Computed values

- gaseous RhCl2⁻, triplet, anion of: rhodium dichloride: ωB97X-D3(BJ) Rh-Cl distance (center to ligand) 2.314 Å, Cl-Rh-Cl angle 179 degrees
- initial complex of RhCl(PF₃)₂ with BH₃ on the gas-phase ligand-exchange pathway to RhH(PF₃)₂ + BH₂Cl, spin singlet: ωB97X-D3(BJ) Rh-Cl distance (bond that the reaction breaks) 2.31 Å, Rh-Cl Mayer bond order (bond that the reaction breaks) 0.81, B-H distance (bond that the reaction breaks) 1.34 Å, B-H Mayer bond order (bond that the reaction breaks) 0.60, Rh-H distance (bond that the reaction forms) 1.76 Å, Rh-H Mayer bond order (bond that the reaction forms) 0.37
- the reactant complex of the gas-phase abstraction RhCl3 + SiCl3 → RhCl2 + SiCl4, doublet: ωB97X-D3(BJ) Rh-Cl distance (bond that the reaction breaks) 2.16 Å, Rh-Cl Mayer bond order (bond that the reaction breaks) 1.14, Si-Cl distance (bond that the reaction forms) 3.11 Å, Si-Cl Mayer bond order (bond that the reaction forms) 0.00
- vapor-phase conversion of RhCl(PF₃)₂ and CH₃ into Rh(PF₃)₂ and CH₃Cl by an abstraction mechanism: ωB97X-D3(BJ) Rh-Cl distance (reacting bond in the first reactant) 2.26 Å, Rh-Cl Mayer bond order (reacting bond in the first reactant) 0.86, Hirshfeld charge on the Rh in the first reactant 0.13 e